- cubic Tm3Au3Sb4 (310) surface in No. 220: r2SCAN (remark: may be polar) surface energy γ 0.9 J/m^2
- orthorhombic Ga5Sb3S3 in No. 25: HSE06 computed band gap E_g 0.7 eV
- monoclinic RbBi4Se7 in No. 12: strained cells' stresses (r2SCAN+rVV10) AMSET input longitudinal modulus 43 GPa
- hexagonal LaMg2ZnP3 in No. 194: HSE06 computed band gap E_g 1.1 eV
- Zr3S in P42/n: r2SCAN plasma frequency anisotropy ω_p,mid/ω_p,max along the principal axes 0.98, flat-surface absorptance averaged over the solar spectrum 39 %, daylight transmittance at a film thickness of 10 nm 19 %, quasi-static Q_LSPR (−ε_1/ε_2) at 633 nm 0.04, R(633 nm) 58 %, variation of reflectance R with polarisation at 633 nm 4 points
- double perovskite Sr2MnTeO6 in No. 14: r2SCAN largest local moment 4.10 Bohr magnetons, saturation magnetization 0.00 T, ferromagnetic stabilization energy relative to the lowest competing magnetic order -50 meV per magnetic atom
- PbTi2O6 in Pbcn, temperature: 300: r2SCAN r2SCAN Boltzmann-transport lattice thermal conductivity κ_l along the best-conducting direction at 300 K 4.49 W/m-K, isotope-pure κ_ph at T = 300 K, averaged over directions (BTE, r2SCAN) 4.01 W/m-K, 4ph scattering rate Γ_4ph normalised by the total rate for heat-carrying modes at 300 K (BTE with r2SCAN force constants) 5.2 %, r2SCAN BTE mean free path Λ_50 at 50% thermal conductivity accumulation at 300 K 37.3 nm, a-axis lattice thermal conductivity at 300 K (r2SCAN, phonon BTE) 4.31 W/m-K, κ_ph(300 K) parallel to b from the Peierls–Boltzmann equation at the r²SCAN level 3.06 W/m-K
- CrB-type yttrium monosilicide: r2SCAN atomic volume 22 Å³ per atom
- rhombohedral hafnium dibromide in No. 160: HSE06+D3 computed band gap E_g 1.1 eV
- cubic ordered Mg0.75Cd0.25S in No. 215: r2SCAN+rVV10 (remark: without LO-TO splitting) highest phonon wavenumber at q = 0 (without LO–TO splitting) 349 cm-1
- orthorhombic ZrSnO4 in No. 65: r2SCAN r2SCAN Boltzmann-transport lattice thermal conductivity κ_l along the best-conducting direction at 300 K 39.19 W/m-K, r2SCAN isotope effect P = (κ_pure − κ_nat)/κ_nat on the lattice thermal conductivity at 300 K 2.86 %
- monoclinic Ti4CN in No. 14: r2SCAN with the coupling to phonons linear specific heat coefficient at the r2SCAN level 10.16 mJ/(mol K²)